r2SCAN run on orthorhombic Cs2GePb in Ibca, no. 73 finished: formation energy = -0.32 eV per atom
r2SCANh run on Zn3Ti4Mo3O20 in P2/c finished: formation energy = -2.52 eV per atom